formula & symmetry & case & method & remark & result & measured \\
\hline
SnRh$_2$Cr & I4/mmm, tetragonal & under uniaxial strain of +2% in the [110] direction & DFT-HSE06 & - & mean atomic volume 15 Å^3/atom & - \\
MgZnSi2Sb4 & I-4 & - & DFT-r2SCAN & - & conduction-band effective mass 0.17 m_e & - \\
MgCsP & P4/nmm, tetragonal & - & M05 & - & calculated minimum direct band gap 2.926 eV & - \\
Cu$_2$Pd$_3$Ge & Cmmm, orthorhombic & -3% axial strain along [010] at fixed cross-section & DFT-HSE06 & - & minimum optical phonon frequency ω$_{min}$ at the Γ point (imaginary modes negative) 93.41 1/cm & - \\
magnetite (iron(II,III) oxide) & Fd$\bar{3}$m, cubic & under uniaxial strain of +3% in the [001] direction & r²SCAN+rVV10 & - & magnetic moment 2.0 μB/atom & unstrained Fe3O4 (spinel, Fd-3m): saturation moment per atom = 0.6 μB (from saturation magnetisation) \\
Al$_2$PtTi & Fm$\bar{3}$m, cubic & - & DFT (LDA) & doubtful: it includes the strain energy of another functional's geometry & ΔH$_f$ -0.6 eV/atom & - \\
Sn$_3$ZrS$_7$Se & R3m, rhombohedral & - & PET-OMat-S (machine-learned potential) & - & K$_0$ 34 GPa & - \\
rhombohedral Hg5SSeTe3 & R3m & +2% uniaxial strain along [0001], other dimensions held & SOGGA & without LO-TO splitting & top zone-centre optical mode 238 1/cm & - \\
Li$_3$Na$_5$S$_4$ & Pm, monoclinic & - & r²SCAN+D3(BJ)-ATM & - & mean atomic volume 18 Å^3/atom & - \\
infinite-layer CuCaO$_2$ & - & under uniaxial strain of +1.5% in the [110] direction & DFT-r2SCAN & - & electronic DOS in a window of about ±0.2 eV centered on the Fermi energy 0.175 states/eV per atom; mean carrier speed at the Fermi energy 6.738 10⁵ m/s; E(ε) − E(0) 2.678 meV/atom; uniaxial stress σ (positive in tension) 4.937 GPa & - \\
NbB$_4$ & P6$_3$/mmc, hexagonal & - & DFT-r2SCAN & - & crystal density 5.144 g/cc; avg. NN distance r$_{NN}$ 1.837 angstrom; lattice constant a 2.980 angstrom; unit-cell parameter c 11.43 angstrom; average nearest-neighbor distance at the 8-coordinate Nb site 2.378 angstrom & - \\
SrO (strontium oxide) & P6$_3$/mmc, hexagonal & initially P63/mmc & DFT-PBEsol & - & relative energy (rocksalt phase = 0) 73.87 meV/atom & - \\
Sn$_2$Cs$_2$Cl$_5$I & Amm2, orthorhombic & +1% isotropic strain within the (001) plane & MACE-MPA-0 (machine-learned potential) & without LO-TO splitting & top zone-centre optical mode 255 1/cm & - \\
double antiperovskite Na$_6$OSI$_2$ & - & - & DFT-r2SCAN & - & ΔH$_f$ -1.4 eV/atom & - \\
CdAg$_2$GeS$_2$Te$_2$ & C2, monoclinic & - & DFT-PBEsol & - & Voigt–Reuss–Hill shear modulus 15.20 GPa; Hill Young's modulus E$_H$ 41.40 GPa; maximum zone-centre phonon frequency ω$_{max}$ of the modelled cell 343.3 1/cm; Hill-averaged Poisson ratio 0.362; polycrystalline longitudinal elastic wave velocity v$_l$ 3.507 km/s; aggregate shear-wave velocity V$_S$ 1.633 km/s & - \\
WTi$_6$O$_{12}$ & R$\bar{3}$, rhombohedral & - & DFT-PBEsol & doubtful: two programs disagree under PBEsol & maximum local spin moment 0.960 μ_B & - \\
GaIn$_4$P$_2$Sb$_3$ & R3m, rhombohedral & - & DFT-r2SCAN & without LO-TO splitting & top zone-centre optical mode 312 1/cm & - \\
NiPdZrSi$_2$ & I$\bar{4}$m2, tetragonal & - & PBEsol+SOC & - & electronic DOS in a window of about ±0.2 eV centered on the Fermi energy 0.604 states/eV per atom & - \\
InSbSTe$_2$ & C2/m, monoclinic & - & r²SCAN+D3(BJ) & - & crystal density 5.907 g/cc; avg. NN distance r$_{NN}$ 2.759 angstrom; lattice constant a 19.71 angstrom; lattice parameter b 4.093 angstrom; unit-cell parameter c 7.334 angstrom; angle between the a and c axes of the conventional cell 95.47 ° & - \\
InSn$_3$O & Pm$\bar{3}$m, cubic & - & DFT-HSE06 & - & mean atomic volume 23 Å^3/atom & - \\
AuMg$_5$ & P4/mmm, tetragonal & - & DFT-PBEsol & without LO-TO splitting & top zone-centre optical mode 256 1/cm & - \\
Co2PdNi3As3 & Amm2 & - & PET-OMat-S (machine-learned potential) & - & aggregate shear-wave velocity V$_S$ 2.235 km/s; Debye characteristic temperature from elastic data 320.8 K & - \\
GaYF$_6$ & Fm$\bar{3}$m, cubic & +2% isotropic strain within the (001) plane & DFT-HSE06 & - & calculated minimum direct band gap 8.706 eV & - \\
CoW & Pmma, orthorhombic & -0.75% isotropic strain within the (001) plane & r²SCAN+rVV10 & - & mean atomic volume 13 Å^3/atom & - \\
ZrTi4C5 & I4/m & - & DFT-PBEsol & - & ΔH$_f$ -0.9 eV/atom & - \\
GaIn$_2$Cd$_3$P$_3$Se$_3$ & Cm, monoclinic & under 1 GPa pressure & MACE-MPA-0+D3(BJ) (machine-learned potential) & - & mean atomic volume 25 Å^3/atom & - \\
V3Cu & Cmmm & at 10 GPa & DFT (LDA) & - & electronic DOS in a window of about ±0.2 eV centered on the Fermi energy 0.830 states/eV per atom; mean carrier speed at the Fermi energy 3.551 10⁵ m/s & - \\
L12 Rh$_3$Zr & Pm$\bar{3}$m, cubic & - & SCAN & - & electronic DOS in a window of about ±0.2 eV centered on the Fermi energy 0.784 states/eV per atom; mean carrier speed at the Fermi energy 4.771 10⁵ m/s & - \\
Nb$_2$TaTi & F$\bar{4}$3m, cubic & - & BEEF-vdW & - & calculated band gap 0.0 eV & - \\
GaB$_2$P$_3$ & P3m1, trigonal & - & DFT-r2SCAN & - & minimum optical phonon frequency ω$_{min}$ at the Γ point (imaginary modes negative) 114.9 1/cm & - \\
AgBaN$_2$ & P4/mmm, tetragonal & using the BaAgO$_2$ cell parameters & DFT-HSE06 & - & electronic DOS in a window of about ±0.2 eV centered on the Fermi energy 0.836 states/eV per atom; mean carrier speed at the Fermi energy 2.950 10⁵ m/s & - \\
PbPdF$_6$ & R$\bar{3}$, rhombohedral & -1% isotropic strain within the (0001) plane & DFT-r2SCAN & - & crystal density 5.820 g/cc; avg. NN distance r$_{NN}$ 1.985 angstrom; minimum distance from Pb to its nearest neighbors 2.461 angstrom; longest Pb–X distance (X = first-shell neighbor) 2.461 angstrom; out-of-plane strain normal to (0001) 0.839 % & - \\